Simulation summary

## orthorhombic Sr2Ni2GeN (space group Immm)
DFT-r2SCAN results
N 2p PDOS per atom integrated over occupied states: 4.5
mean energy of the filled nitrogen 2p states measured from the Fermi level: -4.00 eV

## monoclinic NaLi2PdF8 (space group P2/m)
DFT-r2SCAN results
Pd 4d PDOS per atom integrated over occupied states: 7.5
centroid of the occupied Pd 4d PDOS (E_VBM = 0): -3.35 eV
F 2p PDOS per atom integrated over occupied states: 5.6
centroid of the occupied F 2p PDOS (E_VBM = 0): -2.55 eV

## tetragonal LaAg4In2 (space group I4/mmm)
DFT-r2SCAN results
In 5s PDOS per atom integrated over occupied states: 1.2
mean energy of the filled indium 5s states measured from the Fermi level: -6.32 eV
In 5p PDOS per atom integrated over occupied states: 2.5
mean energy of the filled indium 5p states measured from the Fermi level: -3.22 eV

## monoclinic C12H9BrO (space group Cc)
r2SCAN+rVV10 results
C 2p PDOS per atom integrated over occupied states: 2.8
centroid of the occupied C 2p PDOS (E_VBM = 0): -4.79 eV
H 1s PDOS per atom integrated over occupied states: 0.7
centroid of the occupied H 1s PDOS (E_VBM = 0): -5.86 eV
O 2p PDOS per atom integrated over occupied states: 4.3
centroid of the occupied O 2p PDOS (E_VBM = 0): -5.14 eV

## tetragonal Fr2Th(AsO4)2 (space group I41/amd)
DFT-r2SCAN results
As 4p PDOS per atom integrated over occupied states: 1.2
centroid of the occupied As 4p PDOS (E_VBM = 0): -4.04 eV
O 2p PDOS per atom integrated over occupied states: 4.9
centroid of the occupied O 2p PDOS (E_VBM = 0): -1.77 eV

## triclinic BiN3S4Cl4 (space group P-1)
r2SCAN+rVV10 results
Bi 6s PDOS per atom integrated over occupied states: 2.0
centroid of the occupied Bi 6s PDOS (E_VBM = 0): -8.66 eV
Bi 6p PDOS per atom integrated over occupied states: 1.5
centroid of the occupied Bi 6p PDOS (E_VBM = 0): -2.90 eV
N 2p PDOS per atom integrated over occupied states: 3.7
centroid of the occupied N 2p PDOS (E_VBM = 0): -3.96 eV

## tetragonal TlGd(PO4)2 (space group I-4m2)
DFT-r2SCAN results
Tl 6s PDOS per atom integrated over occupied states: 0.7
centroid of the occupied Tl 6s PDOS (E_VBM = 0): -5.99 eV
Tl 6p PDOS per atom integrated over occupied states: 0.7
centroid of the occupied Tl 6p PDOS (E_VBM = 0): -4.27 eV
Gd 5d PDOS per atom integrated over occupied states: 1.1
centroid of the occupied Gd 5d PDOS (E_VBM = 0): -3.29 eV

## rhombohedral Sr3MgZn8 (space group R3m)
DFT-r2SCAN results
Zn 3d PDOS per atom integrated over occupied states: 10
mean energy of the filled zinc 3d states measured from the Fermi level: -7.35 eV

## Ba2SrAl2Sb4 (space group C2/m)
r2SCAN+rVV10 results
Ba 5p PDOS per atom integrated over occupied states: 6.0
centroid of the occupied Ba 5p PDOS (E_VBM = 0): -14.11 eV
Al 3p PDOS per atom integrated over occupied states: 2.0
Sb 5s PDOS per atom integrated over occupied states: 1.6
centroid of the occupied Sb 5s PDOS (E_VBM = 0): -9.04 eV
Sb 5p PDOS per atom integrated over occupied states: 4.3

## trigonal Y2MgAu3 (space group P-3m1)
DFT-r2SCAN results
Y 4d PDOS per atom integrated over occupied states: 2.3
mean energy of the filled yttrium 4d states measured from the Fermi level: -2.71 eV
Au 5d PDOS per atom integrated over occupied states: 9.6
mean energy of the filled gold 5d states measured from the Fermi level: -4.98 eV

## monoclinic BaAuSbTe3 (space group P21/m)
r2SCAN+rVV10 results
Ba 5p PDOS per atom integrated over occupied states: 6.0
centroid of the occupied Ba 5p PDOS (E_VBM = 0): -13.82 eV
Au 5d PDOS per atom integrated over occupied states: 9.8
centroid of the occupied Au 5d PDOS (E_VBM = 0): -4.06 eV
Sb 5s PDOS per atom integrated over occupied states: 2.0
centroid of the occupied Sb 5s PDOS (E_VBM = 0): -9.01 eV

## orthorhombic In2VBr5 (space group Fmm2)
r2SCAN+U+rVV10 results
In 5s PDOS per atom integrated over occupied states: 1.9
centroid of the occupied In 5s PDOS (E_VBM = 0): -2.37 eV
In 5p PDOS per atom integrated over occupied states: 0.8
V 3d PDOS per atom integrated over occupied states: 3.5
centroid of the occupied V 3d PDOS (E_VBM = 0): -1.95 eV
Br 4p PDOS per atom integrated over occupied states: 5.4

## tetragonal RaCuSF (space group P4/nmm)
DFT-r2SCAN results
Cu 3d PDOS per atom integrated over occupied states: 9.8
centroid of the occupied Cu 3d PDOS (E_VBM = 0): -1.79 eV
S 3p PDOS per atom integrated over occupied states: 5.2
centroid of the occupied S 3p PDOS (E_VBM = 0): -3.54 eV
F 2p PDOS per atom integrated over occupied states: 5.8
centroid of the occupied F 2p PDOS (E_VBM = 0): -5.45 eV

## Ca6Pd2Sn (space group Immm)
DFT-r2SCAN results
Pd 4d PDOS per atom integrated over occupied states: 9.7
mean energy of the filled palladium 4d states measured from the Fermi level: -3.01 eV
Sn 5s PDOS per atom integrated over occupied states: 1.8
mean energy of the filled tin 5s states measured from the Fermi level: -7.10 eV
Sn 5p PDOS per atom integrated over occupied states: 4.3
mean energy of the filled tin 5p states measured from the Fermi level: -1.69 eV

## rhombohedral YScPd4Sn2 (space group R-3m)
DFT-r2SCAN results
Y 4d PDOS per atom integrated over occupied states: 2.0
mean energy of the filled yttrium 4d states measured from the Fermi level: -2.79 eV
Sc 3d PDOS per atom integrated over occupied states: 1.7
mean energy of the filled scandium 3d states measured from the Fermi level: -2.65 eV
Pd 4d PDOS per atom integrated over occupied states: 9.3
mean energy of the filled palladium 4d states measured from the Fermi level: -3.36 eV

## triclinic CuC3N3H4Br (space group P-1)
r2SCAN+rVV10 results
H 1s PDOS per atom integrated over occupied states: 0.6
centroid of the occupied H 1s PDOS (E_VBM = 0): -7.69 eV
Br 4p PDOS per atom integrated over occupied states: 5.7
centroid of the occupied Br 4p PDOS (E_VBM = 0): -3.06 eV

## orthorhombic Sr3Al2O5Cl2 (space group P212121)
DFT-r2SCAN results
Al 3p PDOS per atom integrated over occupied states: 0.7
centroid of the occupied Al 3p PDOS (E_VBM = 0): -2.65 eV
O 2p PDOS per atom integrated over occupied states: 5.3
centroid of the occupied O 2p PDOS (E_VBM = 0): -1.44 eV
Cl 3p PDOS per atom integrated over occupied states: 5.7
centroid of the occupied Cl 3p PDOS (E_VBM = 0): -1.97 eV

## La3Au4Zn2 (space group C2/m)
DFT-r2SCAN results
Zn 3d PDOS per atom integrated over occupied states: 10
mean energy of the filled zinc 3d states measured from the Fermi level: -7.49 eV

## monoclinic Sm2OS2 (space group P21/c)
DFT-r2SCAN results
Sm 5d PDOS per atom integrated over occupied states: 1.6
centroid of the occupied Sm 5d PDOS (E_VBM = 0): -2.93 eV
O 2p PDOS per atom integrated over occupied states: 4.8
centroid of the occupied O 2p PDOS (E_VBM = 0): -2.83 eV
S 3p PDOS per atom integrated over occupied states: 4.8
centroid of the occupied S 3p PDOS (E_VBM = 0): -1.64 eV

## triclinic Mg(CH2N5)2·4H2O (space group P-1)
r2SCAN+rVV10 results
C 2p PDOS per atom integrated over occupied states: 2.1
centroid of the occupied C 2p PDOS (E_VBM = 0): -6.20 eV
O 2p PDOS per atom integrated over occupied states: 5.1
centroid of the occupied O 2p PDOS (E_VBM = 0): -4.34 eV
N 2p PDOS per atom integrated over occupied states: 3.5
centroid of the occupied N 2p PDOS (E_VBM = 0): -4.38 eV

## orthorhombic Sc4AsO2 (space group Cccm)
DFT-r2SCAN results
O 2p PDOS per atom integrated over occupied states: 4.9
mean energy of the filled oxygen 2p states measured from the Fermi level: -6.32 eV

## monoclinic TlTiSnCl6 (space group C2/c)
r2SCAN+U+rVV10 results
Tl 6s PDOS per atom integrated over occupied states: 2.0
centroid of the occupied Tl 6s PDOS (E_VBM = 0): -4.13 eV
Tl 6p PDOS per atom integrated over occupied states: 0.7
Ti 3d PDOS per atom integrated over occupied states: 2.4
centroid of the occupied Ti 3d PDOS (E_VBM = 0): -2.61 eV
Sn 5s PDOS per atom integrated over occupied states: 1.9

## monoclinic RbCoOSe (space group P21)
r2SCAN+rVV10 results
Se 4p PDOS per atom integrated over occupied states: 4.7
centroid of the occupied Se 4p PDOS (E_VBM = 0): -2.46 eV

## orthorhombic Er3O2F5 (space group Pnma)
DFT-r2SCAN results
Er 5d PDOS per atom integrated over occupied states: 1.1
centroid of the occupied Er 5d PDOS (E_VBM = 0): -3.07 eV
O 2p PDOS per atom integrated over occupied states: 4.9
centroid of the occupied O 2p PDOS (E_VBM = 0): -1.05 eV
F 2p PDOS per atom integrated over occupied states: 5.6
centroid of the occupied F 2p PDOS (E_VBM = 0): -3.67 eV

## orthorhombic K3CrS4 (space group Fmm2)
r2SCAN+rVV10 results
K 3p PDOS per atom integrated over occupied states: 6.0
mean energy of the filled potassium 3p states measured from the Fermi level: -13.80 eV
Cr 3d PDOS per atom integrated over occupied states: 4.9
mean energy of the filled chromium 3d states measured from the Fermi level: -3.12 eV
S 3p PDOS per atom integrated over occupied states: 4.8
mean energy of the filled sulfur 3p states measured from the Fermi level: -2.45 eV

## tetragonal Ni5GeSe2 (space group I4/mmm)
r2SCAN+rVV10 results
Ni 3d PDOS per atom integrated over occupied states: 8.8
mean energy of the filled nickel 3d states measured from the Fermi level: -2.32 eV
Ge 4s PDOS per atom integrated over occupied states: 1.5
mean energy of the filled germanium 4s states measured from the Fermi level: -10.29 eV
Ge 4p PDOS per atom integrated over occupied states: 3.1
mean energy of the filled germanium 4p states measured from the Fermi level: -5.17 eV

## tetragonal SrCaF4 (space group P4/mmm)
DFT-r2SCAN results
F 2p PDOS per atom integrated over occupied states: 5.8
centroid of the occupied F 2p PDOS (E_VBM = 0): -0.99 eV

## monoclinic PtGeSe (space group P21/c)
DFT-r2SCAN results
Se 4p PDOS per atom integrated over occupied states: 4.4
mean energy of the filled selenium 4p states measured from the Fermi level: -4.08 eV

## rhombohedral Ti3VS8 (space group R-3m)
r2SCAN+rVV10 results
Ti 3d PDOS per atom integrated over occupied states: 2.6
V 3d PDOS per atom integrated over occupied states: 3.6
mean energy of the filled vanadium 3d states measured from the Fermi level: -2.75 eV
S 3p PDOS per atom integrated over occupied states: 4.5
mean energy of the filled sulfur 3p states measured from the Fermi level: -3.03 eV

## hexagonal Sc2(SeO3)3 (space group P63/m)
DFT-r2SCAN results
Sc 3d PDOS per atom integrated over occupied states: 1.2
centroid of the occupied Sc 3d PDOS (E_VBM = 0): -2.84 eV
Se 4p PDOS per atom integrated over occupied states: 2.1
centroid of the occupied Se 4p PDOS (E_VBM = 0): -4.45 eV
O 2p PDOS per atom integrated over occupied states: 4.9
centroid of the occupied O 2p PDOS (E_VBM = 0): -2.25 eV

## tetragonal ZrNi5Sb (space group P4/mmm)
DFT-r2SCAN results
Sb 5p PDOS per atom integrated over occupied states: 3.7
mean energy of the filled antimony 5p states measured from the Fermi level: -4.41 eV

## Ac2ONI (space group I-4m2)
r2SCAN+rVV10 results
N 2p PDOS per atom integrated over occupied states: 3.8
centroid of the occupied N 2p PDOS (E_VBM = 0): -1.18 eV
I 5p PDOS per atom integrated over occupied states: 5.2
centroid of the occupied I 5p PDOS (E_VBM = 0): -3.87 eV